compound  symmetry  method  elastic shear modulus [GPa]  Young's modulus [GPa]
Fe2Sc  #227  r2SCAN  65  164